Simulation summary

With DFT-r2SCAN, we obtain for the (100) face of KAgInCl6 (space group #5) (13.8 Å thick) a surface energy per unit area of 0.15 J m⁻². With PET-MAD-S 1.6 (machine-learned potential), we obtain for the (001) surface of VP4 (space group C2/c) (5.4 Å film) a surface energy per unit area of 0.94 J m⁻². Calculations on the (0001) face of GaP (space group #166) (19.1 Å thick) with DFT-PBEsol yield a surface energy per unit area of 1.62 J m⁻². Measurements on GaP (F-43m) find a surface energy of 0.94 J/m² ((110) face, fracture energy, fracture experiments). Calculations on the (11-20) face of CaCu2As2 (space group #164) (8.0 Å thick) with r2SCAN+SOC (remark: doubtful: it includes the strain energy of another functional's geometry) yield a surface energy per unit area of 0.77 J m⁻². Calculations on the (010) face of ordered InP0.5As0.5 (space group #8) (6.3 Å thick) with DFT-HSE06 yield a surface energy per unit area of 0.64 J m⁻². With PET-OMat-S+D3(BJ) (machine-learned potential), we obtain for the (110) face of K3BP2 (space group #15) (12.3 Å thick) a surface energy per unit area of 0.38 J m⁻². With DFT-HSE06, we obtain for the (100) surface of HfCuGe2 (space group P4/nmm) (9.4 Å film) (remark: doubtful: it includes the strain energy of another functional's geometry) a surface energy per unit area of 1.87 J m⁻². With DFT-HSE06, we obtain for the (100) surface of CaGa4 (space group I4/mmm) (13.0 Å film) (remark: doubtful: it includes the strain energy of another functional's geometry) a surface energy per unit area of 0.67 J m⁻². With DFT-HSE06, we obtain for the (001) face of Tl2ZnF4 (space group #139) (20.7 Å thick) a surface energy per unit area of 0.05 J m⁻². With DFT (LDA), we obtain for the (101) face of NiSi (space group #123) (10.1 Å thick) (remark: doubtful: it includes the strain energy of another functional's geometry) a surface energy per unit area of 1.03 J m⁻². With DFT-HSE06, we obtain for the (010) face of ordered MgS0.2Se0.8 (space group #71) (8.1 Å thick) a surface energy per unit area of 0.38 J m⁻². Calculations on the (11-20) face of Ti4Ru (space group #166) (4.4 Å thick) with vdW-DF-cx (remark: doubtful: it includes the strain energy of another functional's geometry) yield a surface energy per unit area of 2.28 J m⁻². With DFT-r2SCAN, we obtain for the (001) face of LiUN2 (space group #141) (8.3 Å thick) a surface energy per unit area of 0.93 J m⁻². With optPBE-vdW, we obtain for the (110) surface of Pd4AuSn (space group C2/m) (14.2 Å film) (remark: doubtful: it includes the strain energy of another functional's geometry) a surface energy per unit area of 1.44 J m⁻². Calculations on the (010) face of BaPd2Al5 (space group #71) (7.3 Å thick) with BEEF-vdW (remark: doubtful: it includes the strain energy of another functional's geometry) yield a surface energy per unit area of 1.11 J m⁻². Calculations on the (10-11) face of PtAg (space group #166) (9.6 Å thick) with DFT-r2SCAN yield a surface energy per unit area of 1.38 J m⁻².